First-principles data

With LDA, we obtain for a neutral Rh_Mg center in MgHfRh4Zn2 (P4/mmm) (calculated in a cell of 32 atoms) a DOS within ~0.4 eV of E_F of 0.538 states/eV per atom.
Calculations on Cr8C7P (C2) with r²SCAN yield a calculated E_gap of 0.00 eV.
With HSE06, we obtain for LiAgPb2Te2F2 (P-4m2) a ΔE_mix vs. P4/nmm AgPbTeF and P4/nmm LiPbTeF of -5.268 meV/atom.
With r²SCAN, we obtain for InAlTe3(010) surface (P2_1/c) (film thickness 12.2 Å) an electron affinity (EA) of 4.60 eV.